DFT results

GGA-PBE predicts that the (11-20) surface of CoAg in P-6m2 (6.8 Å film) has a work function of 4.31 eV.
LDA predicts that the (100) surface plane of SnCuAg<sub>2</sub> in Pmn2<sub>1</sub>, #31 (4.6 Å thick film) has a work function of 4.78 eV.
HSE03 gives a (101) film of Ni2TlS2 (about 7 Å thick, with Se for the outermost S) (remark: doubtful: this k-mesh is coarse for a metal) a work function of 4.57 eV.
AM05 gives the (100) surface plane of Hf<sub>6</sub>CN<sub>5</sub> in C2/m, #12 (6.8 Å thick film) a work function of 2.06 eV.
GGA-PBEsol gives the (001) surface of FeB-type YNi in Pnma (5.5 Å film) a work function of 3.03 eV.
GGA-PBEsol gives the (11-20) surface plane of WHfN<sub>2</sub> in P-6m2, #187 (5.9 Å thick film) a work function of 3.83 eV.
AM05 gives the (001) surface plane of Hf<sub>3</sub>C<sub>2</sub>N in I4/mmm, #139 (13.7 Å thick film) a work function of 3.01 eV.
LDA gives the (010) surface plane of NiPtRu<sub>2</sub> in Cm, #8 (5.3 Å thick film) a work function of 5.14 eV.
GGA-PBEsol gives the (010) surface plane of ordered In<sub>0.5</sub>Ga<sub>0.5</sub>Sb in Cm, #8 (14.1 Å thick film) a work function of 4.29 eV.
GGA-PBE gives a (110) slab of AlCo (roughly 10 Å in thickness, outermost Al sites occupied by Ga) a work function of 4.82 eV.
GGA-PBE predicts that a (101) film of MoCo (about 8 Å thick ({111} on the underlying cubic axes), with Rh for the outermost Co) has a work function of 5.40 eV.
GGA-PBE predicts that the (11-20) surface plane of Al<sub>4</sub>AgCo in R-3m, #166 (8.3 Å thick film) has a work function of 4.40 eV.
GGA-PBEsol gives a (0001) slab of Ti (roughly 12 Å in thickness, outermost Ti sites occupied by Ta) a work function of 5.00 eV.
revPBE predicts that the (110) surface plane of Mo<sub>6</sub>W in C2/m, #12 (8.7 Å thick film) has a work function of 4.17 eV.
GGA-PBE gives the (010) surface plane of BiYbSb in Amm2, #38 (9.1 Å thick film) a work function of 3.66 eV.
vdW-DF-C09 predicts that the (110) surface of PtCoGeSi in P4mm (7.0 Å film) has a work function of 4.93 eV.
GGA-PBE gives the (111) surface plane of CaF2-type NiSi<sub>2</sub> (9.4 Å thick film) a work function of 4.53 eV. In experiments on NiSi2 (Fm-3m), the work function is 5.03 eV.
GGA-PBE gives the (100) surface of CoNiAl2 in P21 (9.2 Å film) a work function of 4.55 eV.
GGA-PBE predicts that the (10-10) surface plane of AlTa in R-3m, #166 (6.7 Å thick film) has a work function of 4.18 eV.
GGA-PBE gives the (010) surface plane of NiPtGe<sub>2</sub> in Pmc2<sub>1</sub>, #26 (18.2 Å thick film) a work function of 4.69 eV.
GGA-PBE gives a (100) slab of Al<sub>3</sub>Ta (roughly 8 Å in thickness, outermost Al sites occupied by Ni) a work function of 4.45 eV.
GGA-PBEsol predicts that a (100) slab of Te (roughly 11 Å in thickness, outermost Te sites occupied by Se) (remark: doubtful) has a work function of 5.01 eV.
LDA predicts that an isolated sheet of ZrTiPTe<sub>2</sub> in R3m, #160 (2 monolayers) has a work function of 5.29 eV.
GGA-PBEsol predicts that the (110) surface plane of NiCoRuGe<sub>6</sub> in Imm2, #44 (6.6 Å thick film) has a work function of 4.73 eV.